DFT results

## cubic BaSrZrTiO₆ in F4̄3m, neutral native O interstitial, 30-atom simulation cell
GGA-PBEsol results
maximum change in position of a host atom: 0.507 Å

## cubic yttrium boride YB₆ in Pm3̄m, neutral native B interstitial, 28-atom simulation cell
r²SCAN results
maximum change in position of a host atom: 0.558 Å

## hexagonal ordered W₀.₅Mo₀.₅Ru₃ in P6̄m2, neutral interstitial N atom, 24-atom simulation cell
GGA-PBEsol results
maximum change in position of a host atom: 0.130 Å

## monoclinic CsGeBr₂I in Pm, neutral native Br interstitial, 30-atom simulation cell
GGA-PBEsol results
maximum change in position of a host atom: 1.628 Å